DFT results

compound  symmetry  system  method  remark  result
(100) Bf-titanium monoboride surface  -  8.1 Å thick film  HSEsol  -  density of states within about 0.2 eV of the Fermi energy 0.372 states/eV per atom
(110) monoclinic Nb1 W4 surface  C2/m  12.7 Å thick film  LDA  doubtful: it includes the strain energy of another functional's geometry  γ$_{surf}$ 3.81 J/m²
orthorhombic aluminum orthovanadate  Pnc2  substitutional Br impurity at the O site (next to 2 Al and 1 V), substitution level 1/16  r2SCAN  doubtful  calculated largest energy gap near the Fermi level 0.986 eV
tetragonal Ag1 Mg1 Sr6  I4/mmm  -  r2SCAN  -  lattice constant a 5.818 Å; unit cell dimension c 21.01 Å; crystal density 3.072 g/cm³; mean NN distance 3.667 Å; min. internuclear distance 3.517 Å
(001) monoclinic Nb1 Ni1 O4 surface  C2/m  6.1 Å thick film  HSE06  -  calculated E$_{gap}$ 1.24 eV
monoclinic Cu1 Fe1 I4  C2  substitutional Cd impurity at the Fe site, substitution level 1/6  r2SCAN  -  net magnetic moment of the simulation cell (spin only) 4 μ_B; maximum local spin moment 3.714 μ_B
(001) orthorhombic Ba1 Hf1 Se3 surface  Cmcm  10.4 Å thick film  HISS+SOC  -  calculated E$_{gap}$ 2.23 eV
(100) tetragonal Bi2 Pd1 Y1 surface  P4/nmm  9.2 Å thick film  BLYP  doubtful  density of states within about 0.2 eV of the Fermi energy 0.524 states/eV per atom
BaPdCl4  Pbcn  Cu substituting for Pd, 1 in 4  PBEsol+SOC  -  net magnetic moment of the simulation cell (spin only) 1.002 μ_B; maximum local spin moment 0.471 μ_B; largest orbital moment magnitude on any atom 0.075 μ_B
hexagonal As3 Br1 Ca2 O12 Pb3  P6$_{3}$/m  -  MACE-MPA-0 (machine-learned potential)  -  compression modulus 58 GPa
Y5Au4Al  P4/mmm  (110) surface, 10.1 Å film  GAM  doubtful  density of states within about 0.2 eV of the Fermi energy 1.008 states/eV per atom
V8Mo4Cr  C2/m  (100) surface, 8.5 Å film  WC  -  WF 3.45 eV
trigonal C2 In2 Ta1 Ti3  P3m1  substitutional W impurity at the Ta site, substitution level 1/4  r²SCAN+SOC  -  density of states within about 0.4 eV of the Fermi energy 0.333 states/eV per atom
IrCo2Ga  F-43m  -  PBEsol+SOC  -  density of states within about 0.2 eV of the Fermi energy 1.206 states/eV per atom; maximum local spin moment 1.722 μ_B; largest orbital moment magnitude on any atom 0.098 μ_B
Cu5Sb  C2/m  Bi substituting for Sb, 1 in 6  HSE06  doubtful: it includes the strain energy of another functional's geometry  substitution energy 0.69 eV
D024 TiPd$_{3}$  -  -  PBEsol  -  density of states within about 0.4 eV of the Fermi energy 0.473 states/eV per atom
Ba5Sb4  P21/c  Bi substituting for Sb (7-fold site), 1 in 16  r²SCAN+rVV10  doubtful: it includes the strain energy of another functional's geometry  substitution energy 0.34 eV
tetragonal nickel(II) dicyanamide  P4$_{2}$/mnm  substitutional Ga impurity at the Ni site, substitution level 1/4  N12  -  net magnetic moment of the simulation cell (spin only) 5 μ_B; maximum local spin moment 1.450 μ_B
Ga2Al2NP3  R3m  -  r2SCAN  -  average electron effective mass 0.15 m0
Cd2Zn3STe4  R3m  (11-20) surface, 8.6 Å film  HSE06  -  γ$_{surf}$ 0.14 J/m²
monoclinic Hf2 S5 Ta1 Te1  Cm  freestanding sheet, 1 monolayer  r²SCAN+D3(BJ)+SOC  doubtful  WF 4.84 eV
tetragonal Ca4 Mg1  I4/m  neutral Mg vacancy, supercell of 25 atoms, under calcium-rich conditions  r2SCAN  -  E$_{f}$ 0.64 eV
tetragonal Al12 Nb1 Ta5 Ti6  I4/mmm  -  HSE06  doubtful: it includes the strain energy of another functional's geometry  E$_{form}$ -0.38 eV/atom
cotunnite hafnium dioxide  Pnma  substitutional Mg impurity at the Hf site, substitution level 1/8  r2SCAN  -  lattice constant a 5.565 Å; cell length b 3.318 Å; unit cell dimension c 6.464 Å; avg. dopant–NN distance (9 neighbors) 2.355 Å; change in average atomic volume 0.402 %
rhombohedral Mg1 O6 W1 Zn2  R3  neutral Zn vacancy (3-fold site), 40-atom supercell  HSE06  -  calculated largest energy gap near the Fermi level 3.112 eV; calculated gap between the highest occupied and lowest unoccupied levels 0.662 eV; net magnetic moment of the simulation cell (spin only) 2 μ_B; maximum local spin moment 0.434 μ_B
hexagonal Hf6 Pt1 Se2  P-62m  -  r2SCAN  -  lattice constant a 7.458 Å; unit cell dimension c 3.635 Å; crystal density 13.51 g/cm³; mean NN distance 2.764 Å; min. internuclear distance 2.646 Å
(100) tetragonal Hf4 Ir1 Ru3 surface  I4/mmm  11.4 Å thick film  HISS  -  density of states within about 0.2 eV of the Fermi energy 0.348 states/eV per atom
Nb2CN  Cmc21  (110) surface, 8.2 Å film  HSE06  doubtful: it includes the strain energy of another functional's geometry  γ$_{surf}$ 2.68 J/m²
kesterite-type CZGS  -  substitutional Mn impurity at the Cu site (site 1 of 2), substitution level 1/8  PBEsol  doubtful  net magnetic moment of the simulation cell (spin only) 4.074 μ_B; maximum local spin moment 3.608 μ_B
(100) orthorhombic nickel(II) selenite surface  Pnma  11.7 Å thick film  HSE06  not the ground state  mean NN distance 1.780 Å; vertical distance between the film's topmost and bottommost nuclei 10.80 Å; min. internuclear distance 1.699 Å
hexagonal C4 Mo1 W3  P-6m2  neutral C vacancy (next to 3 Mo and 3 W), 32 atoms per supercell, pure elements as reference  r2SCAN  -  E$_{f}$ 2.75 eV
(010) monoclinic N6 Ru1 Ti3 Zr2 surface  C2/m  4.6 Å thick film  HSE06  doubtful: it includes the strain energy of another functional's geometry  γ$_{surf}$ 2.78 J/m²